Simulation summary

Calculations on the (011) ZrWN$_2$ surface (space group Pnma, orthorhombic) with DFT (r2SCAN) yield a surface formation energy of 2.04 J/m².

Calculations on the (11$\bar{2}$0) Bi$_3$Th$_4$PaO$_{15}$ surface (space group R3m, rhombohedral) with DFT (r2SCAN) yield a surface formation energy of 0.84 J/m².

With DFT (r2SCAN), we obtain for the (001) Ra$_4$Bi$_2$O$_9$ surface (space group P$\bar{1}$, triclinic) (remark: may be polar) a surface formation energy of 0.85 J/m².

Calculations on the (201) surface of LaMnSbTe (space group P4/nmm) with r2SCAN+rVV10 yield a surface formation energy of 0.76 J/m².